Calculated properties

* cubic Y2O3 [Ia-3], Ca on Y's site next to Ge on Y's site, charge +2, spin 1, on the Y site with 6 O at a mean 2.28 Å and the Y site with 6 O at a mean 2.28 Å, about C1 symmetry, nucleus: Ca with 6 O at 2.30 to 2.68 Å, part of the defect, 2.38 Å from the atom with the most spin: r2SCAN on HSE06 geometries (remark: the isotropic part lacks core polarization) A_iso(⁴³Ca) 1.50 MHz, anisotropic ⁴³Ca hyperfine constant b (A∥ = a + 2b) -0.02 MHz
* wurtzite GaN [P63mc], Ca on Ga's site next to Ca on Ga's site, charge -1, spin 1/2, about Cs symmetry, nucleus: Ca with 4 N at 2.20 to 2.24 Å, part of the defect, 2.24 Å from the atom with the most spin: r2SCAN on HSE06 geometries (remark: the isotropic part lacks core polarization) A_iso(⁴³Ca) -11.4 MHz, anisotropic ⁴³Ca hyperfine constant b (A∥ = a + 2b) -6.00 MHz